1. pristine Ru(0001), reaction [CH3S]* + Ru(tmm)(CO)3 → [CH3S]Ru(tmm)(CO)2* + CO (Ru(tmm)(CO)3 = tricarbonyl(trimethylenemethane)ruthenium) at a full inhibitor layer of methanethiol (bound by MeSH → CH3S* + ½ H2; 6.3 per nm²), less one molecule per cell,, 1.57 nm² periodic slab model: optB88-vdW//r2SCAN+rVV10 (remark: not checked against measurements; a spectator ligand has slipped on or left its metal) reaction energy before product desorption, relative to the separated reactants -0.35 eV
2. the reaction CH3C(CH)O* → CH3C(C)O* + H* on Mo(321): optB88-vdW//rev-vdW-DF2 (remark: not checked against measurements) surface reaction energy ΔE, each adsorbate in its own cell -0.67 eV